DFT results

crystal	space group	system	functional	remark	p-projected spin magnetization within the atom's PAW sphere [electrons]
alpha-quartz SiO2	-	C at the O position adjacent to C at the O position (C_{O}–C_{O}), charge +1, spin 1/2, about C1 symmetry, nucleus: O with 2 Si at 1.57 to 1.64 Å, 2.87 Å from the atom with the most spin	HSE06	this charge is never the stable one	0.030
alpha-Al2O3	R-3c, no. 167	Al vacancy adjacent to Si at the Al position (V_{Al}–Si_{Al}), charge +1, spin 3/2, about C3 symmetry, nucleus: O with 3 Al at 1.87 to 1.94 Å, with the most spin, mean of 3 alike	HSE06	the ground state is unsure	0.642
β-Si3N4	-	Sb at the N position (Sb_{N}), charge +1, spin 1/2, on the N site with 3 Si at a mean 1.74 Å, about Cs symmetry, nucleus: N with 3 Si at 1.72 to 1.76 Å, 2.87 Å from the atom with the most spin, mean of 2 alike	HSE06	this charge is never the stable one	0.033
m-HfO2	-	Mn at the Hf position (Mn_{Hf}), charge -2, spin 5/2, about C1 symmetry, nucleus: O with 3 Hf at 2.10 to 2.19 Å and 1 Mn at 2.22 Å, 2.22 Å from the atom with the most spin, mean of 2 alike	HSE06	-	0.014